Within r2SCAN+rVV10, C<sub>7</sub>H<sub>8</sub>O<sub>2</sub>S (space group P-1) is found to have an energy above the convex hull of 213 meV atom⁻¹, a cohesive energy of 4.74 eV per atom and a mass per unit volume of 1.54 g/cm^3. the Sc-Ni-Zn compound ScNiZn (space group Cmcm) was studied in DFT-r2SCAN, where its V/N equals 15.2 A^3/atom. Rb2Pt2RhS4 (space group Fmmm) was studied in r2SCAN+rVV10, where its distance between the nearest rhodium and sulfur atoms equals 2.34 angstrom, its distance between the nearest platinum and sulfur atoms equals 2.35 angstrom and its distance between the nearest rubidium and sulfur atoms equals 3.34 angstrom. the yttrium iron carbide YFe<sub>2</sub>C<sub>2</sub> (space group Fddd) was studied in DFT-r2SCAN, where its electronic DOS at the Fermi energy equals 0.61 per eV per atom. Within DFT-r2SCAN, the rhodium niobium silicide Rh<sub>2</sub>NbSi (space group P4/mmm) is found to have a V/N of 14.0 A^3/atom. the La-Y compound La<sub>3</sub>Y (space group R-3m) was studied in DFT-r2SCAN, where its Drude plasma energy ħΩ_p equals 2.82 eV, its square root of the mean-square Fermi velocity equals 3.21 ×10⁵ m/s, its product of electrical resistivity ρ and carrier mean free path λ equals 21.4 ×10⁻¹⁶ Ω m², its minimum plasma energy ħω_p equals 2.26 eV, its maximum Drude plasma frequency equals 3.07 eV and its ρλ product along the best axis equals 18.1 ×10⁻¹⁶ Ω m². Cr3SeI6Br (space group P3m1) was studied in r2SCAN+U+rVV10 shifted to the HSE06 gap, where its refractive index at 589 nm (E ⊥ c) equals 3.47 and its c-axis refractive index at 589 nm equals 3.39. C<sub>4</sub>H<sub>6</sub>O<sub>4</sub>Zn (space group P2<sub>1</sub>/c) was studied in r2SCAN+rVV10, where its effective hole mass along the crystallographic c axis equals 1.8 m₀ and its effective hole mass parallel to b equals 26 m₀. the cesium lanthanum zinc selenide CsLaZnSe<sub>3</sub> (space group Cmcm) was studied in r2SCAN with spin–orbit coupling, where its hole-band spin splitting equals 0.00 meV, its valence-band spin-splitting coefficient α equals 0.00 eV Å, its conduction-band spin splitting equals 0.00 meV and its spin-splitting parameter α of the conduction band equals 0.00 eV Å. Sb(SO<sub>4</sub>)(OH)·H<sub>2</sub>O (space group P2<sub>1</sub>/c) was studied in r2SCAN+rVV10, where its V/N equals 10.6 A^3/atom. CrPuO<sub>4</sub>(OH)<sub>2</sub> (space group P-1) was studied in DFT-r2SCAN, where its distance between the nearest oxygen and hydrogen atoms equals 0.97 angstrom, its distance between the nearest plutonium and oxygen atoms equals 1.90 angstrom and its distance between the nearest chromium and oxygen atoms equals 1.92 angstrom. YbTe2 (space group P4/nmm) was studied in r2SCAN+rVV10, where its logarithmic derivative of the magnetic moment with respect to volume equals 0.17 and its incompressibility K equals 47.1 GPa.